DFT results

triclinic CrH16C8O2Br2 (No. 2) / r²SCAN+rVV10 / effective mass of electrons 13.00 m0
monoclinic K2CeYTe4 (No. 10) / r²SCAN+rVV10 / effective mass of electrons 12.00 m0
monoclinic Tl3BS3 (No. 11) / r²SCAN / effective mass of electrons 0.36 m0
triclinic C14H18N2O3S (No. 2) / r²SCAN+rVV10 / effective mass of electrons 8.00 m0
rhombohedral Ca3Bi2Te6 (No. 166) / HSE06 + SOC / effective mass of electrons 0.18 m0
monoclinic Rb3CeP2Se8 (No. 14) / r²SCAN+rVV10 / effective mass of electrons 7.20 m0
CsSnBO3 (P213) / r²SCAN / effective mass of electrons 1.30 m0
trigonal Tl3Zn2NiF9 (No. 164) / r²SCAN+U / effective mass of electrons 1.90 m0
triclinic Cu2CoF8 (No. 2) / r²SCAN+U+rVV10 / effective mass of electrons 32.00 m0
pyrochlore Lu2Ge2O7 / r²SCAN / effective mass of electrons 0.34 m0
rhombohedral CdO (No. 160) / r²SCAN / effective mass of electrons 0.06 m0; vs measured: CdO (Fm-3m): electron mass = 0.14 m_e
rhombohedral Na2HfTe3O12 (No. 166) / r²SCAN / effective mass of electrons 0.44 m0
rhombohedral NaPu2Br6 (No. 146) / r²SCAN+rVV10 / effective mass of electrons 12.00 m0
Na2LiCrBr6 (R3) / r²SCAN+U+rVV10 / effective mass of electrons 8.20 m0
triclinic C14H18N2O5 (No. 2) / r²SCAN+rVV10 / effective mass of electrons 4.50 m0
monoclinic C9H16N2O4S (No. 4) / r²SCAN+rVV10 / effective mass of electrons 8.40 m0
tetragonal K2PbHgF6 (No. 99) / r²SCAN / effective mass of electrons 0.76 m0
C12H8O4Pb (C2/c) / r²SCAN+rVV10 / effective mass of electrons 1.20 m0
KInSiS4 (Cmcm) / r²SCAN+rVV10 / effective mass of electrons 0.36 m0
monoclinic CuAuS4 (No. 11) / r²SCAN / effective mass of electrons 0.71 m0
tetragonal La3Ta2O2N5 (No. 139) / r²SCAN / effective mass of electrons 0.21 m0
monoclinic C23H28N2O5 (No. 5) / r²SCAN+rVV10 / effective mass of electrons 1.80 m0
rhombohedral Tl2InCrCl6 (No. 148) / r²SCAN+U+rVV10 / effective mass of electrons 2.80 m0
rhombohedral Na3Sc2(BO3)3 (No. 167) / r²SCAN / effective mass of electrons 0.63 m0